{"formula": "CuLi₅", "sg": "Amm2", "xc": "PET-MAD-S 1.6 (machine-learned potential)", "heat of formation [eV/atom]": 0.1}
{"formula": "TaNbTe8", "sg": "P422", "xc": "r2SCAN", "calculated bandgap [eV]": 0.0}